Calculated properties

compound, symmetry, case, theory, remark, ω_max(Γ) [cm^-1]
BiHf2KS6, P4/mmm, -, MACE-MPA-0 (machine-learned potential), without LO-TO splitting, 415
Ga4STe3, P3m1, -2% biaxial strain in the (0001) plane, PET-OMat-S+D3(BJ) (machine-learned potential), without LO-TO splitting, 298
MgTaNbO6, P-421m, -0.8% uniaxial strain along [001], DFT (PBEsol), without LO-TO splitting, 868
HfN4Nb2Ti, Pmm2, -, PET-MAD-S 1.6 (machine-learned potential), without LO-TO splitting, 674